DFT results

[r2SCAN+rVV10] low-cristobalite SiO2(101) (single-silanol coverage: 4.9 nm⁻²), band of the Si-O stretch of O bonded to Hf and Si (mixed with the Hf-O stretch of O bonded to Hf and Si; one mode per cell) at the reacting site after the step O-Hf(OMe)3* + H2S → O-Hf(OMe)2(SH)* + MeOH (earlier: Hf(OMe)4 monomer binds at O-H and loses OMe as MeOH), 1.6 nm² surface cell (remark: not checked against measurements; the product may have lower forms): absolute IR intensity A per cell (E-field perpendicular to the surface) = 280 km/mol